DFT results

linear response in r2SCAN run on LaBi2 in C2/m finished: electron-phonon coupling constant λ (r2SCAN) = 0.47